[r²SCAN+rVV10] ZnEt2 adsorbed on fluorinated bixbyite In2O3(111), with 3.4 bridging F per nm², coverage 0.56 per nm², intact (remark: at best metastable, as a reacted form is lower in r2SCAN+rVV10; a bond of the surface opens): net charge of the adsorbed species by Bader partitioning = 0.19 e, VL shift upon adsorption = -0.35 eV
[HSE06] H_i point defect near the interface of a-HfO2 on a-InGa3Zn2O8, site in a-InGa3Zn2O8 at 4.9 Å from interface no. 1, bound to 1 O in the +1 state and to 1 Ga plus 1 Zn in the -1 state (remark: one site in one model; a metastable level; a charge may be bound only by the small cell; this method missed its lab check; includes rebonding): unrelaxed trap level (0 → -1, initial-state geometry) above the valence band top of amorphous InGa3Zn2O8 = 3.27 eV, lattice relaxation energy following the vertical 0 → -1 transition = 1.77 eV, unrelaxed trap level (-1 → 0, initial-state geometry) above the valence band top of amorphous InGa3Zn2O8 = 0.41 eV, lattice relaxation energy following the vertical -1 → 0 transition = 1.09 eV, offset ΔQ of the potential energy minima in the configuration coordinate diagram, 0/-1 = 8.5 amu^½ Å
[r2SCAN] diamond cubic Si in Fd-3m, Pt on Si's site next to interstitial Na, net spin 1 μB at charge 0 and 0 μB at charge -1 (remark: the spin is unsure; this method missed its lab check): charge-state transition level (0/-1) referenced to the VBM = 0.70 eV, charge-state transition level (0/-1) under the CBM = 0.07 eV
[HSE06] a stack of amorphous Al2O3 on bixbyite In2O3(001), interface 1 (remark: one small model of the interface; this method missed its lab check): valence band offset (VBM of bixbyite In2O3 less that of amorphous Al2O3) = 0.18 eV, conduction band offset (CBM of amorphous Al2O3 less that of bixbyite In2O3) = 2.66 eV
[r²SCAN-D4//ωB97X-D3(BJ)] the gas-phase dissociation SiHI2 → SiI2 + H (remark: not checked against measurements): BDE at 0 K = 2.28 eV
[rev-vdW-DF2] NH3* + O* → NH2* + OH* step on the (111) surface of NiSi with mixed Ni/Si termination (remark: not checked against measurements): ΔE of reaction with adsorbates at infinite separation = 0.03 eV
[r²SCAN ΔSCF] ZnO, defect pair of In on the Zn site and Cu on the Zn site, charge 0, atom: O with 2 Zn at 1.96 Å, 1 In at 2.03 Å and 1 Cu at 2.24 Å, 2.0 Å from the defect (remark: such values missed their lab check): O 1s core-level binding energy shift from the defect-free crystal = -0.18 eV, O 1s initial-state CLS vs. defect-free bulk = 0.01 eV, ΔEB(O 1s) due to final-state effects (vs. the pristine host) = -0.19 eV
[r²SCAN ΔSCF on r²SCAN+rVV10 geometries] α-cristobalite SiO2(101) surface with 4.9 single silanol groups per nm², Zr atom (bonded to 4 F, and to 2 O of the surface) of intact adsorbed ZrF4, adsorption density 0.61 nm⁻² (remark: its lab check passed, but had no case like this; its calibration, in a metal, may not carry over; less sure for a transition metal in a compound): Zr 3d5/2 BE (vs. E_vac of the adsorbate-free surface, one-point calibration to experiment) = 189.24 eV
[ωB97M-V//ωB97X-D3(BJ)] gas-phase dissociative ionization e⁻ + AlMe2(OCH2CF3) → AlMe2 + OCH2CF3⁺ (rearranged) + 2 e⁻ (remark: not checked against measurements): thermodynamic threshold energy at 0 K = 13.04 eV
[r2SCAN] a-GaZnO (Ga:Zn = 5:1), Ga atom (bonded to 4 O; 3.39 Å from the defect) at interstitial H (charge +1; as a hydroxyl; nearest metals Ga at 2.4 Å, Ga at 2.6 Å, Ga at 2.6 Å, Ga at 2.8 Å and Ga at 3.4 Å) (remark: such values missed their lab check; a learned potential made the glass; includes a lasting rearrangement of the glass): ⁷¹Ga QCC (C_Q) = -10.6 MHz, EFG tensor asymmetry = 0.75
[PBE0-D3(BJ)//ωB97X-D3(BJ)] electron-attachment-induced cleavage of vapor-phase SnF2 into neutral SnF and the atomic fluorine anion (remark: not checked against measurements): thermodynamic threshold energy at 0 K = 1.88 eV
[PBE0-D3(BJ)] the gas-phase reaction SiMe(OH)3 → Si(OH)3 + Me: enthalpy of bond dissociation at 298 K = 391.8 kJ mol⁻¹, ΔS(298 K, 1 bar) for the reaction = 156 J/(mol K)
[r2SCAN] Au substituting for W in amorphous W2C, site average (remark: not checked against measurements; a learned potential made the glass; some hops end in hardly any well; only 2 sites gave a value; sites were chosen for an easy hop of the host's atom): jump barrier into an adjacent tungsten vacancy = 0.61 eV
[HSE06] +2 charge state of the peroxide created when holes self-trap in an amorphous InGaZnO4 model cooled at 270 K/ps, on atoms within a few Å of an O site at the top of the valence band, originally bonded to Ga at 1.82 Å, Zn at 1.86 Å, In at 2.24 Å, Fermi level at the conduction band minimum, against the perfect film (remark: a learned potential made the glass; not checked against measurements, and a related check on crystals missed; one site in one model): energy required to form the defect in charge state +2 = 3.80 eV
[r²SCAN-D4//ωB97X-D3(BJ)] the gas-phase dissociative ionization e⁻ + Ta(O)Me3 → Ta(O)Me2⁺ + CH3 + 2 e⁻ (remark: not checked against measurements): thermodynamic threshold energy at 0 K = 10.59 eV
[rev-vdW-DF2] (Mn_WV_S) pair in suspended monolayer 2H-WS2 (remark: its spin or shape changed in this method; a lower bound, as the guest's own compounds aren't counted; not checked against measurements): defect formation energy in the neutral charge state, W-rich limit, α-Mn reference = 2.59 eV, defect formation energy in the neutral charge state, S-rich limit, α-Mn reference = 1.35 eV